## Mo2Cu3Ag3 (Amm2)
MVS results
calculated energy band gap: 0.00 eV

## zinc-blende GaN (F-43m)
HSEsol results
calculated energy band gap: 2.94 eV
measured: band gap = 3.3 eV (zincblende, 0 K, direct)

## Ta3Nb2W (Cmmm)
DFT (PBEsol) results
calculated energy band gap: 0.00 eV

## Na2Pb2S3 (C2/m), +0.75% uniaxial strain along [001]
HSE12 results
calculated energy band gap: 2.13 eV